Calculated properties

MACE-MPA-0 (machine-learned potential) predicts that Ga2AlSbAs2 (C2) has a bulk modulus B$_{0}$ of 58 GPa.
DFT (PBE) predicts that a (111)-oriented surface of OsCa$_{2}$H$_{6}$ (Fm$\bar{3}$m) (4.1 Å thick) has a theoretical E$_{g}$ of 2.55 eV.
r2SCAN+D3(BJ) gives an atomically thin sheet of W$_{2}$NbS$_{6}$ (Cm) (1-layer slab) an E$_{form}$ of -1.00 eV/atom.
rev-vdW-DF2 gives Br at the Te position (Br$_{Te}$) (site 1 of 3) in MoWSeTe$_{3}$ (P3m1) (sublattice concentration 1/12) (remark: doubtful) a substitution energy E$_{sub}$ of -0.01 eV.
revPBE gives ZrHfN$_{2}$ (P$\bar{6}$m2) (remark: doubtful) a Fermi-surface average of v$_{F}$ of 4.810 10⁵ m/s.
DFT (PBE) predicts that a (100)-oriented surface of Ru$_{2}$PAs (Pmn2$_{1}$) (9.6 Å thick) has a DOS within ~0.2 eV of E$_{F}$ of 0.683 states/eV per atom.
vdW-DF-cx predicts that a (100)-oriented surface of HgAg$_{2}$SiTe$_{4}$ (I$\bar{4}$2m) (15.5 Å thick) has an electron affinity (EA) of 4.55 eV.
PBE0@PBE gives a (110) film of InSb (about 11 Å thick, with Bi for the outermost Sb) a theoretical E$_{g}$ of 1.66 eV.
DFT (PBE) gives Ru$_{2}$CuSc$_{3}$ (P$\bar{3}$m1) a density ρ of 6.626 g/cm³, an average nearest-neighbour interatomic distance of 2.777 Å, a cell length a of 4.559 Å, a c of 5.577 Å, an average distance between Ru and its 8 nearest neighbours of 2.786 Å and an average distance between Cu and its 8 nearest neighbours of 2.800 Å.
vdW-DF predicts that an atomically thin sheet of W$_{2}$Se$_{3}$S (Cm) (1-layer slab) (remark: doubtful: it includes the strain energy of another functional's geometry) has an E$_{form}$ of -0.43 eV/atom.
DFT (PBEsol) predicts that a (001)-oriented surface of InYN$_{2}$ (I4$_{1}$/amd) (4.6 Å thick) has an average nearest-neighbour interatomic distance of 2.251 Å, a slab thickness between the outermost nuclei of 2.420 Å and a minimum nearest-neighbour distance of 2.235 Å.
MACE-MPA-0 (machine-learned potential) gives a (100)-oriented surface of Rh$_{2}$CeP$_{2}$ (P4/nmm) (4.1 Å thick) a surface formation energy of 1.11 J m⁻².